Calculated properties

GeSb2Te4, freestanding sheet, +0.75% biaxial strain in its plane by GGA-PBE -> strain energy per atom 0.639 meV/atom, avg. in-plane σ2D (tension > 0) 0.778 N/m, hole eff. mass (directional harmonic avg.) 0.241 m₀
tetragonal PbTiO3 (space group P4mm), -3.6% biaxial strain in the (001) plane, other dimensions held by GGA-PBE (remark: doubtful: it relaxed to a cell whose proportions differ from the given one's by over 8%) -> strain energy per atom 32.41 meV/atom, half-trace of the in-plane stress tensor (compression negative) -11.18 GPa
ordered W0.5Mo0.5O3, freestanding sheet, +2% uniaxial strain in its plane, at right angles to a shortest lattice vector, other dimensions held by PET-OMAD-S (machine-learned potential) -> strain energy per atom 2.941 meV/atom, uniaxial stress as force per unit width (positive for tension) 2.300 N/m
B2NAs (space group P-4m2), -1% uniaxial strain along [001] by GFN1-xTB (tight binding) -> strain energy per atom 1.015 meV/atom, σ (uniaxial, tension positive) -3.379 GPa
ordered K0.5Na0.5I (space group R-3m), -3% biaxial strain in the (0001) plane by RPBE -> strain energy per atom 4.884 meV/atom, half-trace of the in-plane stress tensor (compression negative) -0.600 GPa
cubic Rb2S, -2% biaxial strain in the (001) plane by MACE-MPA-0 (machine-learned potential) -> strain energy per atom 3.767 meV/atom, half-trace of the in-plane stress tensor (compression negative) -0.778 GPa
niggliite (PtSn), +2% uniaxial strain along [11-20] by PET-OMat-S (machine-learned potential) -> strain energy per atom 2.015 meV/atom, σ (uniaxial, tension positive) 1.531 GPa
Ge3C (space group P3m1), +4.5% shear strain between [1-100] and [0001] by PET-MAD-S 1.6 (machine-learned potential) -> strain energy per atom 5.964 meV/atom, shearing stress 2.508 GPa
nevskite (BiSe), -2.4% biaxial strain in the (0001) plane by SevenNet-l3i5+D3(BJ) (machine-learned potential) -> strain energy per atom 5.144 meV/atom, half-trace of the in-plane stress tensor (compression negative) -1.185 GPa
Bi2Te2Se (space group R3m), +1.6% uniaxial strain along [1-100] by GFN1-xTB (tight binding) -> strain energy per atom 0.651 meV/atom, σ (uniaxial, tension positive) 0.432 GPa
AuCuSn8 (space group C222), -0.8% uniaxial strain along [010] by SevenNet-0 (machine-learned potential) -> strain energy per atom 0.146 meV/atom, σ (uniaxial, tension positive) -0.215 GPa
Sr2Hg4CdIn (space group R-3m), +0.8% uniaxial strain along [1-100] by PET-MAD-S 1.6 (machine-learned potential) -> strain energy per atom 0.140 meV/atom, σ (uniaxial, tension positive) 0.193 GPa
In3GaSe4 (space group P3m1), -1% biaxial strain in the (0001) plane by PBE+D3(BJ) -> strain energy per atom 1.528 meV/atom, half-trace of the in-plane stress tensor (compression negative) -0.851 GPa
Ga6N5P (space group P3m1), +1% biaxial strain in the (0001) plane by GFN1-xTB (tight binding) -> strain energy per atom 1.540 meV/atom, half-trace of the in-plane stress tensor (compression negative) 1.673 GPa
ordered AlP0.25As0.75 (space group Amm2), +0.75% biaxial strain in the (001) plane by GFN1-xTB (tight binding) -> strain energy per atom 0.598 meV/atom, half-trace of the in-plane stress tensor (compression negative) 0.592 GPa
LiOsO3 (space group R-3c), +1.5% biaxial strain in the (0001) plane, other dimensions held by PET-OMAD-S (machine-learned potential) -> strain energy per atom 5.390 meV/atom, half-trace of the in-plane stress tensor (compression negative) 5.680 GPa
In2GaAl3N6 (space group Cm), +2.4% uniaxial strain along [100] by PET-MAD-S 1.6+D3(BJ) (machine-learned potential) -> strain energy per atom 5.413 meV/atom, σ (uniaxial, tension positive) 5.978 GPa
Mo2S2SeTe (space group P3m1), +1.2% biaxial strain in the (0001) plane by PET-OMat-S+D3(BJ) (machine-learned potential) -> strain energy per atom 3.705 meV/atom, half-trace of the in-plane stress tensor (compression negative) 2.538 GPa
rock-salt LaAs (space group Fm-3m), -0.5% uniaxial strain along [111] by rSCAN -> strain energy per atom 0.210 meV/atom, σ (uniaxial, tension positive) -0.422 GPa
Si3C5, sheet, -0.8% biaxial strain in its plane by Tersoff (force field) -> strain energy per atom 2.901 meV/atom, avg. in-plane σ2D (tension > 0) -3.061 N/m
AgTaO3 (space group R-3c), +3% uniaxial strain along [1-100] by SevenNet-0 (machine-learned potential) -> strain energy per atom 1.572 meV/atom, σ (uniaxial, tension positive) 2.614 GPa
Ta2NiS5 (space group Cmcm), +1% biaxial strain in the (010) plane, other dimensions held by LDA -> strain energy per atom 2.457 meV/atom, half-trace of the in-plane stress tensor (compression negative) 2.139 GPa
ordered Sc0.5In0.5N (space group R-3m), -4.5% uniaxial strain along [0001] by r²SCAN -> strain energy per atom 26.02 meV/atom, σ (uniaxial, tension positive) -15.13 GPa
cubic Cs2AgSbCl6, -3% uniaxial strain along [001], other dimensions held by PET-OMAD-S (machine-learned potential) -> strain energy per atom 4.608 meV/atom, σ (uniaxial, tension positive) -1.792 GPa
ordered GaP0.5As0.5 (space group P3m1), -1.5% biaxial strain in the (0001) plane by GFN1-xTB (tight binding) -> strain energy per atom 4.857 meV/atom, half-trace of the in-plane stress tensor (compression negative) -2.300 GPa
zinc-blende InP, +0.5% biaxial strain in the (001) plane by GFN1-xTB (tight binding) -> strain energy per atom 0.317 meV/atom, half-trace of the in-plane stress tensor (compression negative) 0.382 GPa
MnFeCo2 (space group P4mm), -0.5% uniaxial strain along [100] by MEAM (force field) -> strain energy per atom 0.155 meV/atom, σ (uniaxial, tension positive) -0.871 GPa
TiVO4 (space group Pmn21), +6.75% shear strain between [001] and [100] by PET-OMat-S (machine-learned potential) -> strain energy per atom 10.98 meV/atom, shearing stress 3.088 GPa
TiSiO4 (space group F-43m), +1.2% shear strain between [110] and [001] by PW91 (remark: doubtful: it includes the strain energy of another functional's geometry) -> strain energy per atom 0.226 meV/atom
Cs2LiSbBr6 (space group Amm2), +1.5% shear strain between [001] and [100] by GGA-PBE -> strain energy per atom 0.099 meV/atom, shearing stress 0.071 GPa
ordered Zr0.25Ti0.75N (space group C2/m), -1.5% uniaxial strain along [001] by GFN1-xTB (tight binding) -> strain energy per atom 1.953 meV/atom, σ (uniaxial, tension positive) -4.662 GPa
ordered Sc0.75Al0.25N (space group Cmmm), +2% uniaxial strain along [001], other dimensions held by LDA -> strain energy per atom 5.689 meV/atom, σ (uniaxial, tension positive) 8.998 GPa